DFT results

Q: What does DFT (PBE) give for a CrN$_2$Ti(110) slab in P4/mmm, #123 (6.2 Å thick film)?
A: The net moment is 0.72 μB/atom.

Task: estimate the DFT (PBEsol) result for a L12 Fe$_3$Pd(111) slab in Pm$\bar{3}$m, #221 (8.6 Å thick film).
Answer: net moment 2.20 μB/atom

Task: estimate the r2SCAN meta-GGA result for MgMnGe in P4/nmm.
Answer: net moment 1.04 μB/atom

Q: What does DFT (PBE) give for a face-centered cubic Co(110) slab (3.7 Å thick film)?
A: The net moment is 1.77 μB/atom.

Q: What does r2SCAN meta-GGA give for a 2D sheet of Se$_4$SnV in C2/m, #12 (1-layer-thick film)?
A: The net moment is 0.18 μB/atom.

Q: What does DFT (PBEsol) give for a Ni$_3$Pt(110) slab in P4/mmm, #123 (5.6 Å thick film)?
A: The net moment is 0.66 μB/atom.

Q: What does DFT (PBEsol) give for a B2 FeRh(110) slab (10.6 Å thick film)?
A: The net moment is 2.12 μB/atom.

Task: estimate the DFT (PBE) result for a B$_4$Fe$_2$Mo(001) slab in Immm, #71 (18.9 Å thick film).
Answer: net moment 0.29 μB/atom

Q: What does DFT (PBE) give for the (11-20) surface of TiAlO3 in R-3 (7.4 Å film)?
A: The net moment is 0.13 μB/atom.

Q: What does DFT (PBE) give for FeRu in Pm$\bar{3}$m, #221?
A: The net moment is 1.50 μB/atom.

Task: estimate the r2SCAN meta-GGA result for LiFeVO4 in Cmcm.
Answer: net moment 0.57 μB/atom

Task: estimate the DFT (PBEsol) result for a tetragonal C$_2$Gd(110) slab (5.2 Å thick film) (remark: not the ground state).
Answer: net moment 2.31 μB/atom